GGA-PBE run on Mo2Te3Se, isolated sheet finished: theoretical energy band gap = 0.00 eV